The H_i–Mg_Si complex in β-silicon nitride (P63/m) (charge -1, atom: N with 2 Si at 1.65 Å and 1 Mg at 1.91 Å, 1.9 Å from the defect) was studied in r2SCAN, where its net Bader charge on N in the ground state equals -2.29 e and its change in N Bader charge relative to the perfect crystal equals 0.02 e.